{"compound": "yttrium zirconium nitride Y2ZrN3", "space_group": "P-3m1, #164", "method": "PBEsol", "D(E) averaged from about 0.2 eV below to about 0.2 eV above E_F [states/eV per atom]": 0.189, "Voigt–Reuss–Hill shear modulus [GPa]": 147.4, "VRH-averaged elastic modulus E [GPa]": 356.2, "elastic stiffness coefficient c11 [GPa]": 392.2, "elastic stiffness coefficient c12 [GPa]": 103.3, "elastic stiffness coefficient c13 [GPa]": 111.6}
{"compound": "Mg3Zn3S2TeSe3", "space_group": "Cm", "method": "PBEsol", "transverse acoustic velocity v_T in polycrystalline form [km/s]": 2.253, "Debye temperature from elastic constants [K]": 261.1}
{"compound": "Pt2Au intermetallic", "space_group": "Fd-3m, #227", "method": "PBEsol", "remark": "doubtful", "D(E) averaged from about 0.2 eV below to about 0.2 eV above E_F [states/eV per atom]": 0.472}
{"compound": "Ga2In2BN5", "space_group": "Imm2", "method": "TPSS", "calculated E_g^dir [eV]": 0.660}
{"compound": "ordered Ca0.25Sr0.75S", "space_group": "P4/mmm, #123", "method": "PET-OMAD-S (machine-learned potential)", "elastic stiffness coefficient c44 [GPa]": 25.57, "Poisson's ratio ν_H in the Hill approximation": 0.238, "polycrystalline longitudinal sound velocity [km/s]": 5.303, "transverse acoustic velocity v_T in polycrystalline form [km/s]": 3.108, "Debye temperature from elastic constants [K]": 348.1}
{"compound": "ZnGa4P4S", "space_group": "R3m, #160", "method": "PET-OMAD-S (machine-learned potential)", "remark": "without LO-TO splitting", "maximum zone-center phonon frequency (no LO-TO splitting) [cm^-1]": 370}
{"compound": "α-SrSiO3", "space_group": "C2/c", "system": "-1.6% biaxial strain in the (100) plane", "method": "rigid-ion Morse (force field)", "remark": "without LO-TO splitting", "maximum zone-center phonon frequency (no LO-TO splitting) [cm^-1]": 1021}
{"compound": "barium manganese rhodium phosphide BaMnRhP2", "space_group": "I-4m2, #119", "method": "MACE-MPA-0 (machine-learned potential)", "Voigt–Reuss–Hill shear modulus [GPa]": 36.87, "VRH-averaged elastic modulus E [GPa]": 92.55, "elastic stiffness coefficient c11 [GPa]": 141.8, "elastic stiffness coefficient c12 [GPa]": 34.80, "elastic stiffness coefficient c13 [GPa]": 44.26, "elastic stiffness coefficient c33 [GPa]": 67.50}
{"compound": "CrB-type MoB", "system": "(100) biaxial strain, ε = +1.2%", "method": "r2SCAN", "remark": "without LO-TO splitting", "maximum zone-center phonon frequency (no LO-TO splitting) [cm^-1]": 667}
{"compound": "ordered Hg0.25Mg0.75S0.5Te0.5", "space_group": "P3m1, #156", "method": "PBEsol", "heat of formation [eV atom⁻¹]": -0.85}
{"compound": "strontium lithium hafnium selenide Sr2Li2HfSe5", "space_group": "C2/m, #12", "method": "BEEF-vdW", "atomic volume [Å3/atom]": 25.1}
{"compound": "barium aluminum gallium silicide BaAl2GaSi", "space_group": "I4mm, #107", "method": "r2SCAN", "D(E) averaged from about 0.4 eV below to about 0.4 eV above E_F [states/eV per atom]": 0.396, "maximum zone-centre phonon frequency ω_max of the modelled cell [cm^-1]": 305.9}
{"compound": "CoNi8", "space_group": "I4/mmm", "method": "PBEsol+DMFT", "maximum dynamically screened moment of a d shell in the paramagnetic state [μ_B]": 1.306, "largest equal-time local magnetic moment of any d shell [μ_B]": 1.755, "m*/m_band": 2.446}
{"compound": "palladium nickel copper silicide PdNiCuSi", "space_group": "I-4m2, #119", "method": "TPSS", "heat of formation [eV atom⁻¹]": -0.36}
{"compound": "ZrOSe", "space_group": "P4/nmm, #129", "method": "PET-MAD-S 1.6 (machine-learned potential)", "atomic volume [Å3/atom]": 15.1}
{"compound": "lead silicide Pb7Si", "space_group": "R3m, #160", "method": "mBEEF", "D(E) averaged from about 0.2 eV below to about 0.2 eV above E_F [states/eV per atom]": 0.263}